- NiAl/CdSe(10-10): r2SCAN with HSE06 band edges (remark: this method failed a lab check: a barrier's change between two contacts on one III–V crystal; this method failed a lab check: a barrier's change between two nitrides or other such compounds on Si or Ge) Ec − EF at the interface -0.121 eV, EF − Ev at the interface 1.54 eV
- rhombohedral Cs2O(0001) covered by cubic ThSe(100): r2SCAN+rVV10 with HSE06 band edges (remark: this method failed a lab check: a barrier's change between two metals on one substrate) Ec − EF at the interface 1.61 eV, EF − Ev at the interface 0.657 eV
- cubic LiCl(100) covered by orthorhombic Ti2Se(100): r2SCAN+rVV10 with HSE06 band edges (remark: this method failed a lab check: a barrier's change between two metals on one substrate) Ec − EF at the interface 2.98 eV, EF − Ev at the interface 4.92 eV
- NiSi on In2AsP(110): r2SCAN with HSE06 band edges (remark: this method failed a lab check: a barrier's change between two contacts on one III–V crystal; this method failed a lab check: a barrier's change between two nitrides or other such compounds on Si or Ge) Ec − EF at the interface -0.126 eV, EF − Ev at the interface 0.876 eV
- cubic ZnGa2O4(100) covered by cubic Fe(100): r2SCAN+rVV10 with HSE06 band edges (remark: this method failed a lab check: a barrier's change between two metals on one substrate) Ec − EF at the interface 0.516 eV, EF − Ev at the interface 3.90 eV
- hexagonal BN(0001) covered by hexagonal Ti3Al(0001): r2SCAN+rVV10 with HSE06 band edges (remark: this method failed a lab check: a barrier's change between two metals on one substrate) Ec − EF at the interface 2.21 eV, EF − Ev at the interface 3.31 eV
- Ru(0001)/LaAlO3(10−10): r2SCAN+rVV10 with HSE06 band edges Ec − EF at the interface 2.30 eV
- 1L ZrS2 supported on Sb(01-12): r2SCAN+rVV10 with HSE06 band edges (remark: this method failed a lab check: a barrier's change between two contacts, against spectra) Ec − EF at the interface 0.267 eV, EF − Ev at the interface 1.72 eV